Calculated properties

Sm2BaO4 (space group Pnma)
functional: r²SCAN
specific isochoric heat capacity cv at T = 298 K: 0.300 J/(g K)

RuLiF6 (space group R-3)
functional: r²SCAN
specific isochoric heat capacity cv at T = 298 K: 0.719 J/(g K)

beta-ZnPrPO (space group R-3m)
functional: r²SCAN
specific isochoric heat capacity cv at T = 298 K: 0.349 J/(g K)

Al3YN4 (space group Cm)
functional: r²SCAN
specific isochoric heat capacity cv at T = 298 K: 0.595 J/(g K)

CsC4O3N2H4I (space group P-1)
functional: r²SCAN
specific isochoric heat capacity cv at T = 298 K: 0.467 J/(g K)

K2ZnSi2O6 (space group C2221)
functional: r²SCAN
specific isochoric heat capacity cv at T = 298 K: 0.661 J/(g K)

HfRb2BrCl5 (space group I4mm)
functional: r²SCAN+rVV10
specific isochoric heat capacity cv at T = 298 K: 0.353 J/(g K)

Sc2CeRb2S6 (space group C2/m)
functional: r²SCAN+rVV10
specific isochoric heat capacity cv at T = 298 K: 0.428 J/(g K)

AgSb2F12 (silver(II) hexafluoroantimonate) (space group P-1)
functional: r²SCAN+rVV10
specific isochoric heat capacity cv at T = 298 K: 0.525 J/(g K)

GeTe2F12 (space group Pnnm)
functional: r²SCAN+rVV10
specific isochoric heat capacity cv at T = 298 K: 0.547 J/(g K)

PbNa4Ge2S6 (space group C2)
functional: r²SCAN
specific isochoric heat capacity cv at T = 298 K: 0.472 J/(g K)

AlZnON (space group Pca21)
functional: r²SCAN
specific isochoric heat capacity cv at T = 298 K: 0.569 J/(g K)

chalcopyrite BeGeAs2
functional: r²SCAN
specific isochoric heat capacity cv at T = 298 K: 0.367 J/(g K)

PdSiSe3 (space group C2/m)
functional: r²SCAN+rVV10
specific isochoric heat capacity cv at T = 298 K: 0.305 J/(g K)

LaSbO4 (lanthanum orthoantimonate) (space group P21/c)
functional: r²SCAN
specific isochoric heat capacity cv at T = 298 K: 0.355 J/(g K)

3R-CuLaO2
functional: r²SCAN
specific isochoric heat capacity cv at T = 298 K: 0.358 J/(g K)

URbO3Cl (space group P21/m)
functional: r²SCAN
specific isochoric heat capacity cv at T = 298 K: 0.311 J/(g K)

Na2UO4 (space group Pbam)
functional: r²SCAN
specific isochoric heat capacity cv at T = 298 K: 0.414 J/(g K)

CdCl2-type nickel(IV) oxide
functional: r²SCAN+U+rVV10
specific isochoric heat capacity cv at T = 298 K: 0.529 J/(g K)

NaDyS2 (space group R-3m)
functional: r²SCAN
specific isochoric heat capacity cv at T = 298 K: 0.373 J/(g K)

Li2BeH4 (lithium tetrahydridoberyllate) (space group P21/c)
functional: r²SCAN
specific isochoric heat capacity cv at T = 298 K: 3.16 J/(g K)

Al2CO (aluminium monoxycarbide) (space group Pna21)
functional: r²SCAN
specific isochoric heat capacity cv at T = 298 K: 0.798 J/(g K)

CaV2O6 (calcium metavanadate) (space group C2/c)
functional: r²SCAN
specific isochoric heat capacity cv at T = 298 K: 0.687 J/(g K)

Bi2Te2S (space group R3m)
functional: r²SCAN+rVV10
specific isochoric heat capacity cv at T = 298 K: 0.173 J/(g K)